Computed values

initially bare Nb(110), after adsorbing 26.1 H per nm², 0.92 nm² cell
functional: r2SCAN+rVV10
remark: from a provisional projection
mean H-Nb ICOHP (added H bonded to 3 Nb): -1.70 eV
mean H-Nb bond order ICOBI (added H bonded to 3 Nb): 0.25